DFT results

According to r2SCAN, the Zr-Pd-Ga compound Zr2Pd2Ga3 in C2/m, no. 12 has a zirconium 4d density of states at the Fermi energy per eV per zirconium atom of 0.67, a palladium 4d density of states at the Fermi energy per eV per palladium atom of 0.19, a gallium 4s density of states at the Fermi energy per eV per gallium atom of 0.015 and a gallium 4p density of states at the Fermi energy per eV per gallium atom of 0.22.

According to r2SCAN, the Ca-Pt-In compound CaPtIn in Pnma, no. 62 has an In quadrupolar coupling magnitude of 156 MHz and a highest ν_NQR(In) of 25.8 MHz.

According to r2SCAN+rVV10, cesium sodium aluminum arsenide (Cs2NaAlAs2) in Ibam, no. 72 has a Na quadrupolar coupling magnitude of 3.12 MHz, a highest ν_NQR(Na) of 1.63 MHz, an electric field gradient V_zz at Al of 0.113 ×10²¹ V/m², a η of the EFG at Al of 0.10, an Al quadrupolar coupling magnitude of 0.400 MHz and a highest ν_NQR(Al) of 0.120 MHz.

At the r2SCAN level, the In-Ga-Sn compound In2Ga7Sn in Cmmm, no. 65 shows an imaginary part of the dielectric constant due to interband transitions at 3 eV of 9.0 and an imaginary part of the dielectric constant due to interband transitions at 5 eV of 1.8.

According to r2SCAN, CaPd2Zn3 in Cmcm has an electric field gradient V_zz at Ca of -2.53 ×10²¹ V/m², a η of the EFG at Ca of 0.19, a Ca quadrupolar coupling magnitude of 2.50 MHz, a highest ν_NQR(Ca) of 0.534 MHz, an electric field gradient V_zz at Pd of -9.31 ×10²¹ V/m² and a η of the EFG at Pd of 0.24.

At the r2SCAN level, barium rhodium silicide (BaRhSi3) in I4mm, no. 107 shows a reflectance at 450 nm of 43 %, a reflectance at 550 nm of 49 %, a reflectance at 633 nm of 59 % and a reflectance at 650 nm of 60 %.

At the r2SCAN level, the Ce-Pd-Zn compound CePdZn in P-62m, no. 189 shows a largest spin magnetic moment in an atom-centered sphere of 0.95 μ_B.

At the r2SCAN level, the La-Pd-Ga compound LaPd5Ga2 in Immm, no. 71 shows a ρλ product along the least favorable axis of 21.3 ×10⁻¹⁶ Ω m².